Calculated properties

When Zr3Te4 (Cmmm) is calculated with derived from the RPA on formation and cohesion (on r2SCAN's orbitals), the RPA heat of formation per unit mass is 0.792 kJ/g. We ran derived from the RPA on formation and cohesion (on r2SCAN's orbitals) on tantalum nickel arsenide (TaNiAs) (Pnma) and found that its RPA heat of formation per unit mass is 0.418 kJ/g.